Computed values

According to r2SCAN meta-GGA, Pd6Ga6AlCd2 (R-3) has an enthalpy of mixing ΔH_mix from the P-3m1 end members Pd2Ga2Al and Pd2Ga2Cd of -2.325 meV atom⁻¹.